Computed values

According to PBEsol, Sn2Ni2MgY [P-3m1, no. 164] has a magnetic moment per atom of 0.0 μB per atom.
At the r2SCAN level, GaPd3Sc2 [P-3m1, no. 164] shows a magnetic moment per atom of 0.0 μB per atom.
At the rev-vdW-DF2 level, ScAsTe [Pnma, no. 62] shows a magnetic moment per atom of 0.0 μB per atom.
At the r2SCAN level, Ag5Mg2Li2 [P-1, no. 2] shows a magnetic moment per atom of 0.0 μB per atom.
At the r²SCANh level, La12Sb3AsO28 [C2/m, no. 12] shows a magnetic moment per atom of 0.0 μB per atom.
According to r2SCAN, Zn2PbGeN4 [Pmn2_1, no. 31] has a magnetic moment per atom of 0.0 μB per atom.
According to r2SCAN, Ga2Sr3O6 [R-3m, no. 166] has a magnetic moment per atom of 0.0 μB per atom.
At the HSE06 level, zabuyelite (Li2CO3) [C2/c, no. 15] shows a magnetic moment per atom of 0.0 μB per atom.
At the r²SCAN+rVV10 level, Ca4As3 [Pbam, no. 55] shows a magnetic moment per atom of 0.0 μB per atom.
According to r2SCAN, Al2InSb3 [Cc, no. 9] has a magnetic moment per atom of 0.0 μB per atom.
According to r2SCAN, NbCsF6 [R-3, no. 148] has a magnetic moment per atom of 0.0 μB per atom.
According to r2SCAN, Mg2Rh4GaGe [P4/mmm] has a magnetic moment per atom of 0.0 μB per atom.
At the r²SCAN+rVV10 level, GaCd2AgTe4 [I-4, no. 82] shows a magnetic moment per atom of 0.0 μB per atom.
At the r²SCAN+U level, orthorhombic Mo3Y2O12 [Pbcn, no. 60] shows a magnetic moment per atom of 0.0 μB per atom.
At the r2SCAN level, magnetoplumbite-type Co12SrO19 shows a magnetic moment per atom of 0.0 μB per atom.
At the HSE06+D3 level, BaAs2F12 [P-4m2, no. 115] shows a magnetic moment per atom of 0.0 μB per atom.
At the r2SCAN level, Bi3AgPd12 [P4/mmm, no. 123] shows a magnetic moment per atom of 0.0 μB per atom.
According to r²SCAN+U, Mo4Y4O11 [Pbam, no. 55] has a magnetic moment per atom of 0.0 μB per atom.
According to r2SCAN, Cu2Ni15Y2 [R-3m, no. 166] has a magnetic moment per atom of 0.4 μB per atom.
According to r2SCAN, GdZn [Pm-3m] has a magnetic moment per atom of 3.9 μB per atom. When GdZn (Pm-3m) is measured, the saturation moment per atom is 3.35 μB (CsCl type).
According to r2SCAN, CuFe2Ge2 [Pmma, no. 51] has a magnetic moment per atom of 0.0 μB per atom.
According to HSE06+D3, CdBaPF [P4/nmm, no. 129] has a magnetic moment per atom of 0.0 μB per atom.
At the r2SCAN level, PdSi26C27 [F-43m, no. 216] (remark: the magnetic order is undecided) shows a magnetic moment per atom of 0.0 μB per atom.
According to r2SCAN, CuPt2Tm [P4/mmm, no. 123] (remark: 4f moments left out) has a magnetic moment per atom of 0.0 μB per atom.